Calculated properties

Formula	Symmetry	Case	Theory	Remark	Result
quartz (SiO2)	P3221	mercury incorporated on the silicon sublattice (Hg_Si), charge +1, spin 3/2, about C1 symmetry, nucleus: O with 1 Si at 1.62 Å and 1 Hg at 1.93 Å, 2.97 Å from the atom with the most spin	HSE06	a lower, rearranged state exists; the ground state is unsure	smallest-magnitude principal value of the ¹⁷O hyperfine tensor -0.04 MHz; intermediate-magnitude principal value of the ¹⁷O hyperfine tensor 1.62 MHz; ¹⁷O A-tensor eigenvalue of largest magnitude -18.2 MHz; core correction A_1c to the ¹⁷O Fermi-contact hyperfine coupling 5.88 MHz
bilayer of GaSe-type In2SSe (S-In-In-Se from the bottom) on GaSe-type In2SSe (Se-In-In-S from the bottom) midway between AbbA BccB and AbbA CaaC stacking	-	sites lettered from the bottom, anions in capitals	r2SCAN+rVV10	not checked against measurements	ΔE vs. AbbA BccB stacking 22.61 meV per unit cell; interlayer separation measured between the facing planes of atoms 3.128 Å
wurtzite AlN	P63mc	B on Al's site next to Be on Al's site, charge 0, spin 1/2, about C1 symmetry, nucleus: Al with 4 N at 1.86 to 1.96 Å, 1.96 Å from the atom with the most spin	r2SCAN on HSE06 geometries	the isotropic part lacks core polarization	isotropic ²⁷Al HFCC -24.6 MHz; b(²⁷Al) = (A_∥ − A_iso)/2 0.87 MHz
α-Al2O3	R-3c	La on Al's site next to Y on Al's site, charge -1, spin 1/2, about C1 symmetry, nucleus: O with 3 Al at 1.80 to 2.00 Å and 1 La at 2.43 Å, 3.09 Å from the atom with the most spin	HSE06	-	smallest-magnitude principal value of the ¹⁷O hyperfine tensor -54.5 MHz; intermediate-magnitude principal value of the ¹⁷O hyperfine tensor -54.9 MHz; ¹⁷O A-tensor eigenvalue of largest magnitude -65.5 MHz; core correction A_1c to the ¹⁷O Fermi-contact hyperfine coupling 1.59 MHz
one adsorbed Ti atom on a (100)-oriented Cu substrate compressed by 3% along both in-plane directions	-	-	GGA-PBEsol	not checked against measurements	lowest hopping diffusion barrier 0.498 eV
Au atom occupying an Ni site in amorphous Ni55W45	-	mean over sites	PBEsol on r2SCAN geometries	not checked against measurements; a learned potential made the glass; some hops end in hardly any well; only 1 site gave a value; sites were chosen for an easy hop of the host's atom	E_m into a neighbouring V_Ni 1.88 eV
gaseous Pd(OH)2	-	name: dihydroxopalladium	binary-encounter-Bethe (BEB) theory on Hartree-Fock orbitals with an ωB97M-V threshold	not checked against measurements; its ionization threshold is unsure	total ionisation cross section σ_ion for 10 eV electrons 0.00202 Å²
c-BP	-	arsenic interstitial (As_i), charge +1	HSE06 (partly with r2SCAN force constants) + T-matrix	not checked against measurements; from a small supercell, whose images affect the defect strongly	first (lowest) phonon-scattering resonance frequency, from phase shifts, whether sharp or broad 3.2 THz
MoP	P-6m2	yttrium diffusion by exchange with a vacancy, on Mo's site, paired with a vacancy of Mo	RPBE on r2SCAN geometries	the same calculation in r2SCAN missed its lab check; a structure wasn't relaxed in its final electronic state	diffusion activation energy at constant vacancy concentration 3.58 eV
surface reaction SiHBr_ads → SiH_ads + Br_ads on single-crystal Mo(321)	-	-	optB88-vdW//rev-vdW-DF2	the same calculation in rev-vdW-DF2 missed its lab check; no saddle, as the path falls straight to the products	barrier along the proposed path, relative to the adsorbed reactant 0.09 eV
O vacancy complexed with added fluorine near the interface of a Si4O5N2 film with its Si(001) substrate	-	4.7 Å into the amorphous Si4O5N2 from interface 1	HSE06	one site in one model; not checked against measurements	energy gained on binding a free fluorine atom when the Fermi level lies at silicon mid-gap 5.77 eV
initially bare MgO(100) surface with O replaced by 2 F (2.8 per nm²)	-	recoil ejection of MgF4 from the surface, kick along the outward normal to the group MgF4 as a whole with ligands that it shared with its neighbours, which has 4 F-Mg bonds to the surface and whose Mg is outermost, 1.41 nm² cell at 0 K, one trajectory after a recoil of 17.76 eV	r2SCAN molecular dynamics	the fragment may still share charge with the slab where its flight was stopped	max. MgF4 restoring force 5.50 eV/Å; Δz of MgF4 at F_max 0.600 Å; polar angle of the MgF4 flight direction upon escape from the surface 0 deg; E_trans,∥(MgF4) on clearing the surface 0.00 eV; kinetic part of the MgF4 rovibrational energy at escape 0.16 eV; slab KE as the MgF4 fragment clears the surface 0.39 eV
the reaction HCOOH* → COOH* + H* on Rh(111) precovered with 1.9 (MeCp) per nm²	-	1.57 nm² cell	harmonic transition-state theory on rev-vdW-DF2	this method missed its lab check on clean surfaces' barriers	base-10 logarithm of the forward reaction rate constant in s⁻¹ at 200 °C 9.2; base-10 logarithm of the forward reaction rate constant in s⁻¹ at 300 °C 9.8; base-10 logarithm of the forward reaction rate constant in s⁻¹ at 400 °C 10.2; base-10 logarithm of the per-site reverse rate constant in s⁻¹ at 300 °C and unit coverages 2.6
β-Si3N4(0001) with surface densities of 6.0 nm⁻² for OH and 6.0 nm⁻² for NH	-	band of the Si-O stretch of OH bonded to Si (3 modes per cell) at the reacting site after the step O-H* + Hf(NMe2)4 → O-Hf(NMe2)3* + HNMe2, 1.5 nm² cell	GGA-PBEsol	not checked against measurements; the product may have lower forms; rough, from few k-points	IR band intensity per simulation cell (sum over both field directions parallel to the surface) 530 km/mol
IrO2	P42/mnm	nitrogen interstitial (N_i), N takes a site of O and pushes that atom out, under 1 bar each of NH3 and H2, if no compound forms	r²SCAN	not checked against measurements	base-10 logarithm of the solid solubility of nitrogen at 100 °C in atoms per matrix atom -63.0; base-10 logarithm of the solid solubility of nitrogen at 400 °C in atoms per matrix atom -34.4; base-10 logarithm of the solid solubility of nitrogen at 800 °C in atoms per matrix atom -21.0
a shorted capacitor of polar (Pca21) Hf0.5Zr0.5O2 (001) between O-ended RuO2(100) electrodes	-	8 cation planes thick, ordered alloy, rutile RuO2 strained to fit the film, abrupt single-domain model, polarization counted from cubic fluorite, with 1/2 O added for each outermost cation at its top interface, polarized toward the top interface	spin-polarized r2SCAN+rVV10 on geometries relaxed without spin	not checked against measurements; the reference film became distorted at an interface; includes any change in the interface's reconstruction	ΔE vs. stoichiometric interface (ref. O2, 0 K, no correction) -0.53 eV per O added
hafnon (HfSiO4)	-	aluminum-hydrogen pair (Al_Si–H_i), charge +1, spin 1/2, about C1 symmetry, nucleus: O with 1 Si at 1.64 Å and 2 Hf at 2.17 to 2.31 Å, 2.77 Å from the atom with the most spin	r2SCAN on HSE06 geometries	-	C_Q(¹⁷O) -2.18 MHz; N↑ − N↓ in the atom's Voronoi cell 0.033 electrons
H/Si0.5Ge0.5(100)-(2×1) at a coverage of one H on each dimer atom	-	etch step (*Ge)(*Si)(*SiH)GeF + HF(g) + H2O(g) → (*Ge)(*SiH)GeF2 + *SiH + H2O(g) (HF breaking the Ge-Si back bond, with H2O as the proton's relay), at the Ge that starts bonded to F at 1.77, Si at 2.40, Si at 2.47 and Ge at 2.44 Å, whose 2.40 Å bond breaks, 1.22 nm² cell	HSE06-D3(BJ)//r2SCAN+rVV10	r2SCAN+rVV10 missed its lab check on barriers; one random arrangement of the alloy	intrinsic activation barrier (referenced to the adsorbed reactants) 1.96 eV; relative TS energy (separated reactants = 0) 0.99 eV; reverse barrier height measured from the adsorbed product state 1.33 eV
amorphous In-Zn-O with In:Zn = 2:1	-	Zn atom (bonded to 4 O; 3.82 Å from the defect) at interstitial H (charge -1; as a hydroxyl; nearest metals Zn at 2.5 Å, Zn at 2.6 Å, In at 2.7 Å, In at 2.8 Å and In at 2.9 Å)	LAK on r2SCAN geometries	such values missed their lab check; a learned potential made the glass; metals trap two of the electrons, and in HSE06 such forms are almost never as stable as charge +1; includes a lasting rearrangement of the glass	electric quadrupole interaction constant C_Q(⁶⁷Zn) -24.0 MHz
HfF4(-111)	-	reaction Hf(acac)2* + F* + Hacac(g) → Hf(acac)3* + HF(g) at a top Hf atom (originally bonded to 6 F), 1.78 nm² cell	HSE06-D3(BJ)//r2SCAN+rVV10	not checked against measurements; a state may be metastable	ΔE_rxn for the ligand-uptake step 0.58 eV
hexagonal GeO2	-	cerium dopant on a germanium site, best-case growth conditions for incorporation, μ_Ce = -8.97 eV and μ_Ge = -3.08 eV with the elemental standard states as zero	r2SCAN with HSE06 band edges	not converged with the cell's size; not checked against measurements	formation energy at the VBM for charge state +2 -0.15 eV; formation energy at the VBM for charge state 0 2.06 eV; formation energy at the VBM for charge state -1 6.91 eV; formation energy (E_F = E_g/2) 2.06 eV
InGaZnO4 in the amorphous phase	-	Ga atom (neighbours O at 1.81, 1.81, 1.84 and 1.87 Å; nearest metal Zn at 2.98 Å; 5.05 Å from the defect) at an O vacancy holding one H (charge 0; as H on metal; the missing O was bonded to 1 In, 1 Ga and 2 Zn; nearest metals Ga at 2.0 Å, Zn at 2.2 Å, In at 2.3 Å, Zn at 2.4 Å and In at 3.5 Å)	HSE06 on r2SCAN geometries	not checked against measurements; a learned potential made the glass; it may ionize in a larger cell; this method's Ga and In couplings were 30 to 70% too small in two measured radicals; the isotropic part lacks core polarization; this form is never the stable one in HSE06	⁶⁹Ga isotropic hyperfine coupling constant 94.0 MHz; ⁶⁹Ga principal hyperfine coupling (smallest in magnitude) 92.0 MHz; principal ⁶⁹Ga HFCC (middle in magnitude) 92.0 MHz; gallium-69 principal hyperfine parameter A of largest magnitude 99.0 MHz
amorphous oxide with a metal composition of In:Ga:Zn = 2:1:3	-	Zn atom (bonded to 4 O at 1.89 to 2.03 Å), defect-free, quenched sample 6	r²SCAN	such values missed their lab check; a learned potential made the glass	electric quadrupole interaction constant C_Q(⁶⁷Zn) 26.7 MHz; electric field gradient asymmetry parameter 0.34
V_O close to the interface in GeO2/Ge(001) model 2	-	1.5 Å into the Ge from interface 1, total charge 0, reaction: Ge-Ge + H2O → Ge-OH + H-Ge	HISS + transition-state theory with a kT/h prefactor	one path at one site in one model; not checked against measurements	log10 of the zero-point-energy-corrected forward reaction frequency in Hz (s⁻¹) at 125 °C -13.8; log10 of the zero-point-energy-corrected forward reaction frequency in Hz (s⁻¹) at 400 °C -2.7